Simulation summary

HSE06 hybrid DFT gives Sr2AlNbO6 [Fm-3m] (+2.25% biaxial strain in the (111) plane) a volume of 12.1 Å³ per atom.
rVV10 predicts that C10H10Fe [P21/c] (at 4 GPa) has a volume of 7.5 Å³ per atom.